Calculated properties

According to HSE06 on r2SCAN geometries, an O atom (bonded to 2 In and 1 Zn at 1.88 to 2.08 Å) in underdense amorphous InGaZnO4 of density 5.24 g/cm³ (defect-free, quenched sample 8) (remark: such values missed their lab check; a learned potential made the glass) has a C_Q(¹⁷O) of 5.79 MHz.